Calculated properties

Cd₂STe (R3m), neutral Cd monovacancy (next to 1 S and 3 Te), 28-atom cell, from the pure elements
functional: DFT (PBEsol)
defect formation energy: 1.98 eV

W₂MoCrN₄ (P3m1), neutral Mo monovacancy, 32-atom cell, from the pure elements
functional: LAK
remark: doubtful: it includes the strain energy of another functional's geometry
defect formation energy: -1.95 eV

alpha-germanium(IV) nitride, neutral Ge monovacancy (site 1 of 2), 28-atom cell, N-rich
functional: DFT-LDA
remark: doubtful: it includes the strain energy of another functional's geometry
defect formation energy: 9.40 eV

Ag₁₀SbPS₈ (Cm), neutral Ag monovacancy (site 3 of 6), 40-atom cell, from the pure elements
functional: r2SCAN+D3(BJ)-ATM
remark: doubtful: it includes the strain energy of another functional's geometry
defect formation energy: 0.60 eV

WMo₃S₆Se₂ (P-6m2), neutral antisite S on the Mo sublattice (site 2 of 2), 36-atom cell, from the pure elements
functional: PET-OMat-S+D3(BJ) (machine-learned potential)
defect formation energy: 5.43 eV

2H-SiC (P63mc), neutral Si-on-C antisite, under +1.5% of biaxial strain in the (0001) plane, 36-atom cell, C-rich
functional: DFT (PBE)
defect formation energy: 4.21 eV

alpha-germanium monotelluride (R3m), neutral Ge monovacancy, 32-atom cell, Te-rich
functional: MACE-MPA-0 (machine-learned potential)
defect formation energy: -0.02 eV

SiGe₅N₈ (Pm), neutral antisite Si on the Ge sublattice (site 1 of 5), 42-atom cell, from the pure elements
functional: DFT (PBE)
defect formation energy: -2.33 eV

HfZrCN (R3m), neutral antisite Zr on the Hf sublattice, 28-atom cell, from the pure elements
functional: DFT (PBE)
defect formation energy: 0.13 eV

PdAu (R-3m), neutral H interstitial defect, 32-atom cell, Au-rich
functional: TPSS
remark: doubtful: it includes the strain energy of another functional's geometry
defect formation energy: 0.02 eV

Ag2InGaS4 (I-4), neutral Ag vacancy (site 2 of 2), 32-atom cell, from the pure elements
functional: PET-OMat-S+D3(BJ) (machine-learned potential)
defect formation energy: 0.65 eV

Al₂GaBNP₃ (Amm2), neutral O interstitial defect, 32-atom cell, from the pure elements
functional: DFT (PBEsol)
defect formation energy: -2.27 eV

MgCdSe₂ (P3m1), neutral H interstitial defect, 36-atom cell, from the pure elements
functional: PBE+D3(BJ)
remark: doubtful: it includes the strain energy of another functional's geometry
defect formation energy: 1.99 eV

3R-tungsten disulphide, neutral S self-interstitial, 36-atom cell, W-rich
functional: PET-OMat-S (machine-learned potential)
remark: doubtful: it includes the strain energy of another functional's geometry
defect formation energy: 5.88 eV

Ga3Al3As5Sb (P3m1), neutral As-on-Sb antisite, 48-atom cell, from the pure elements
functional: PET-OMat-S (machine-learned potential)
defect formation energy: -0.57 eV

ReRu (R-3m), neutral Re monovacancy, 32-atom cell, Re-rich
functional: SevenNet-0 (machine-learned potential)
defect formation energy: 2.73 eV

Li₂Cu₂SeTe (P4mm), neutral Te monovacancy, 24-atom cell, from the pure elements
functional: r2SCAN meta-GGA
defect formation energy: 2.29 eV

Ge₂SiN₄ (R3m), neutral Ge monovacancy (6-fold site), 28-atom cell, from the pure elements
functional: DFT (PBE)
defect formation energy: 6.66 eV

Ta₃NbO₁₀ (Pm), neutral O monovacancy (site 3 of 10), 28-atom cell, from the pure elements
functional: MACE-MPA-0 (machine-learned potential)
remark: doubtful: it relaxed to a cell whose proportions differ from the given one's by over 8%
defect formation energy: 4.99 eV

NbSiC₂ (P6₃mc), neutral C monovacancy (next to 1 Nb and 3 Si), 32-atom cell, from the pure elements
functional: DFT-LDA
defect formation energy: 1.67 eV

SnGe3 (R3m), neutral Ge vacancy (next to 3 Ge and 1 Sn), 28-atom cell, Sn-rich
functional: DFT (PBEsol)
defect formation energy: 1.56 eV

Ga3AlN4 (P3m1), neutral Li interstitial, under +3% of biaxial strain in the (0001) plane, 32-atom cell, from the pure elements
functional: r2SCAN meta-GGA
remark: doubtful: it includes the strain energy of another functional's geometry
defect formation energy: 2.72 eV

Sb2Se2Te, neutral Se vacancy (6-fold site) in a sheet, under -1.5% of biaxial strain in its plane, 35-atom cell, from the pure elements
functional: DFT (PBE)
defect formation energy: 1.65 eV

RuO₂ (ruthenium oxide) (P4₂/mnm), neutral Ru monovacancy, 24-atom cell, O-rich
functional: DFT-LDA
remark: doubtful: it includes the strain energy of another functional's geometry
defect formation energy: -1.09 eV

SnGe2SiO8 (Cmm2), neutral O vacancy (next to 1 Ge, 1 O, 1 Si and 1 Sn), 24-atom cell, from the pure elements
functional: MACE-MPA-0+D3(BJ) (machine-learned potential)
defect formation energy: 4.01 eV

ThGeSe (I4/mmm), neutral antisite Ge on the Se sublattice, 30-atom cell, from the pure elements
functional: DFT (PBEsol)
defect formation energy: 2.91 eV

Sn₂S₃Te (P3m1), neutral antisite Sn on the S sublattice (site 2 of 3), 24-atom cell, from the pure elements
functional: PET-OMAD-S (machine-learned potential)
remark: doubtful: it includes the strain energy of another functional's geometry
defect formation energy: 0.92 eV

Cd₂AsPSe₆, neutral Cd monovacancy (site 2 of 2) in a sheet, 30-atom cell, from the pure elements
functional: DFT-LDA
remark: doubtful
defect formation energy: 2.62 eV

Zn₄SSeTe₂ (P-42m), neutral antisite Te on the S sublattice, 32-atom cell, from the pure elements
functional: DFT (PBEsol)
defect formation energy: 0.68 eV

face-centered cubic gold, neutral N interstitial defect, 27-atom cell, from the pure elements
functional: rVV10
remark: doubtful: it includes the strain energy of another functional's geometry
defect formation energy: 4.27 eV

In₂AlSb₂As (P3m1), neutral antisite As on the In sublattice (next to 4 Sb), 24-atom cell, from the pure elements
functional: DFT (PBE)
remark: doubtful: it includes the strain energy of another functional's geometry
defect formation energy: 1.03 eV

GaAl₅P₃As₃ (P3m1), neutral P self-interstitial, 48-atom cell, from the pure elements
functional: SevenNet-0+D3(BJ) (machine-learned potential)
defect formation energy: 2.18 eV